According to SevenNet-l3i5 (machine-learned potential), a (100) slab of orthorhombic LaScO₃ (11.5 Å slab) has an E_surf of 0.99 J m-2. According to DFT (PBE), the (100) surface of TiRuO4 [Cmmm] (6.5 Å film) has a net spin moment of 0.32 μB per atom.